First-principles data

crystal	symmetry	system	theory	remark	ΔE_f relative to the most stable S site (Ni-rich limit set by E_f = 0 for a native defect) [eV]	ΔE_f relative to the most stable S site (Al-rich limit set by E_f = 0 for a native defect) [eV]	defect formation energy relative to the lowest-energy S site, with chemical potentials halfway between their extremes [eV]
nickel monoaluminide	Pm3̄m	S incorporated on the Ni sublattice (SNi)	r²SCAN	not checked against measurements	1.17	0.00	0.14